Simulation summary

Formula; Symmetry; Case; Functional; Remark; Result
GaAs (gallium(III) arsenide); -; fluorine-for-arsenic substitution, q = +1, S = 1/2, approximate Cs symmetry; hybrid DFT (HSE06); this charge is never the stable one; "spin population summed over all As atoms 0.28 electrons; spin population summed over all F atoms 0.08 electrons; spin population summed over all Ga atoms 0.64 electrons"
β-Ga2O3; C2/m; As on O's site, charge +2, spin 1/2, on the O site with 3 Ga at a mean 1.91 Å, about C1 symmetry; PBEsol on HSE06 geometries; this charge is never the stable one; "spin population summed over all As atoms 0.50 electrons; spin population summed over all Ga atoms 0.12 electrons; spin population summed over all O atoms 0.39 electrons"
α-quartz silicon dioxide; -; complex of an arsenic-for-silicon substitution and a nitrogen-for-oxygen substitution, q = +1, S = 1/2, approximately C1 symmetry; DD-PBE0 on HSE06 geometries; -; "spin population summed over all As atoms 0.00 electrons; spin population summed over all N atoms 0.91 electrons; spin population summed over all O atoms 0.08 electrons; spin population summed over all Si atoms 0.00 electrons"
ZnO (zinc(II) oxide); -; arsenic-for-zinc substitution, charge state +2, total spin 1/2, approximate point group C3v; hybrid DFT (HSE06); this charge is never the stable one; "spin population summed over all As atoms 0.22 electrons; spin population summed over all O atoms 0.70 electrons; spin population summed over all Zn atoms 0.08 electrons"
beta-trisilicon tetranitride; -; arsenic-for-nitrogen substitution, defect charge -1, S = 1/2, N position (3 × Si, d_avg = 1.74 Å), ~C1 point symmetry; hybrid DFT (HSE06); this charge is never the stable one; "spin population summed over all As atoms 0.01 electrons; spin population summed over all N atoms 0.36 electrons; spin population summed over all Si atoms 0.63 electrons"
Si (elemental silicon); -; complex of arsenic at a substitutional site and nitrogen at an interstitial site, q = +1, S = 1/2, approximately C1 symmetry; hybrid DFT (HSE06); this charge is never the stable one; "spin population summed over all As atoms 0.01 electrons; spin population summed over all N atoms 0.02 electrons; spin population summed over all Si atoms 0.97 electrons"
diamond (carbon); -; arsenic-vacancy complex, charge state 0, total spin 1/2, point group close to C2h; hybrid DFT (HSE06); -; "spin population summed over all As atoms -0.01 electrons; spin population summed over all C atoms 1.01 electrons"
GaN (gallium(III) nitride); -; complex of an arsenic-for-nitrogen substitution and the nitrogen vacancy, q = 0, S = 1/2, approximate Cs symmetry; hybrid DFT (HSE06); -; "spin population summed over all As atoms 0.00 electrons; spin population summed over all Ga atoms 0.64 electrons; spin population summed over all N atoms 0.36 electrons"
monoclinic HfO2; P21/c; As on Hf's site, charge 0, spin 1/2, about C1 symmetry; hybrid DFT (HSE06); this charge is never the stable one; "spin population summed over all As atoms 0.34 electrons; spin population summed over all Hf atoms 0.02 electrons; spin population summed over all O atoms 0.64 electrons"
4H-carborundum; -; complex of an arsenic-for-silicon substitution and the silicon vacancy, kk configuration on the Si sublattice in 4H, -2 charge state, total spin 1/2, near-C1 symmetry; r2SCAN on HSE06 geometries; -; "spin population summed over all As atoms 0.00 electrons; spin population summed over all C atoms 0.97 electrons; spin population summed over all Si atoms 0.03 electrons"
monoclinic ZrO2; P21/c; As on Zr's site, charge -2, spin 1/2, about C1 symmetry; DD-PBE0 on HSE06 geometries; this charge is never the stable one; "spin population summed over all As atoms 0.60 electrons; spin population summed over all O atoms 0.32 electrons; spin population summed over all Zr atoms 0.08 electrons"